Computed values

r2SCAN predicts that BaGa$_{2}$Ir$_{3}$ (space group P6/mmm) has a mean Bader atomic volume of barium of 22.4 Å^3, a mean Bader atomic volume of iridium of 21.2 Å^3 and a mean Bader atomic volume of gallium of 12.0 Å^3.
r2SCAN predicts that Au$_{2}$InSc$_{3}$ (space group P4/mmm) has a mean Bader atomic volume of scandium of 11.7 Å^3, a mean Bader atomic volume of gold of 28.5 Å^3 and a mean Bader atomic volume of indium of 30.3 Å^3.
r2SCAN gives CuLa$_{2}$NP (space group P2$_{1}$/m) a mean Bader atomic volume of lanthanum of 21.9 Å^3, a mean Bader atomic volume of copper of 14.6 Å^3, a mean Bader atomic volume of phosphorus of 27.2 Å^3 and a mean Bader atomic volume of nitrogen of 14.7 Å^3.
r2SCAN predicts that BiCSc$_{3}$ (space group Pm-3m) has a mean Bader atomic volume of scandium of 12.0 Å^3, a mean Bader atomic volume of carbon of 18.3 Å^3 and a mean Bader atomic volume of bismuth of 40.6 Å^3.
r2SCAN gives FeLa$_{6}$Ni$_{2}$ (space group P2$_{1}$/c) a mean Bader atomic volume of lanthanum of 30.3 Å^3, a mean Bader atomic volume of iron of 22.4 Å^3 and a mean Bader atomic volume of nickel of 27.4 Å^3.
r2SCAN predicts that Gd(OH)S (space group P21/m) has a mean Bader atomic volume of gadolinium of 15.8 Å^3, a mean Bader atomic volume of oxygen of 15.0 Å^3, a mean Bader atomic volume of hydrogen of 2.7 Å^3 and a mean Bader atomic volume of sulfur of 30.9 Å^3.
r2SCAN gives AgCu$_{3}$ (space group P2$_{1}$/m) a mean Bader atomic volume of copper of 12.0 Å^3 and a mean Bader atomic volume of silver of 15.9 Å^3.
r2SCAN gives Ga$_{2}$La$_{5}$Si (space group I4/mcm) a mean Bader atomic volume of lanthanum of 27.4 Å^3, a mean Bader atomic volume of gallium of 30.4 Å^3 and a mean Bader atomic volume of silicon of 35.9 Å^3.
r2SCAN+rVV10 predicts that GeK$_{2}$RbSe$_{3}$ (space group C2/m) has a mean Bader atomic volume of rubidium of 28.3 Å^3, a mean Bader atomic volume of potassium of 23.6 Å^3, a mean Bader atomic volume of germanium of 16.9 Å^3 and a mean Bader atomic volume of selenium of 43.6 Å^3.
r2SCAN+rVV10 predicts that Ag$_{2}$GaInTe$_{4}$ (space group I-42m) has a mean Bader atomic volume of silver of 25.0 Å^3, a mean Bader atomic volume of indium of 24.9 Å^3, a mean Bader atomic volume of gallium of 18.4 Å^3 and a mean Bader atomic volume of tellurium of 40.1 Å^3.
r2SCAN gives Cu$_{3}$Ni$_{3}$Pt (space group P6$_{3}$/m) a mean Bader atomic volume of nickel of 10.6 Å^3, a mean Bader atomic volume of platinum of 16.8 Å^3 and a mean Bader atomic volume of copper of 11.1 Å^3.
r2SCAN+U predicts that Co$_{3}$O$_{6}$Sr (space group C2/m) has a mean Bader atomic volume of strontium of 18.9 Å^3, a mean Bader atomic volume of cobalt of 7.0 Å^3 and a mean Bader atomic volume of oxygen of 13.0 Å^3.
r2SCAN predicts that Ba$_{3}$O$_{9}$ScSn$_{2}$ (space group P-3m1) has a mean Bader atomic volume of barium of 22.0 Å^3, a mean Bader atomic volume of scandium of 8.2 Å^3, a mean Bader atomic volume of tin of 9.6 Å^3 and a mean Bader atomic volume of oxygen of 13.5 Å^3.
r2SCAN predicts that Ca$_{3}$CuGe$_{2}$ (space group Pnma) has a mean Bader atomic volume of calcium of 15.8 Å^3, a mean Bader atomic volume of copper of 21.1 Å^3 and a mean Bader atomic volume of germanium of 39.8 Å^3.
r2SCAN+U predicts that CrEu$_{2}$O$_{3}$ (space group Immm) has a mean Bader atomic volume of europium of 16.9 Å^3, a mean Bader atomic volume of chromium of 12.9 Å^3 and a mean Bader atomic volume of oxygen of 12.8 Å^3.
r2SCAN+U+rVV10 gives F$_{6}$Hg$_{3}$O$_{2}$V (space group C2/m) a mean Bader atomic volume of mercury of 21.8 Å^3, a mean Bader atomic volume of vanadium of 6.4 Å^3, a mean Bader atomic volume of oxygen of 13.9 Å^3 and a mean Bader atomic volume of fluorine of 13.6 Å^3.